r2SCAN meta-GGA predicts that a free-standing 3.11 nm thick (110) film of CuAl2 (I4/mcm) (29 atomic layers, both faces Al-terminated and cut 1.35 Å above the next Al layer, with 4.9 H atoms/nm² adsorbed in an ordered layer on the top face) (remark: not checked against measurements) has a [E(slab + n H) − E(slab) − (n/2) E(H2)]/n without ZPE of -0.37 eV.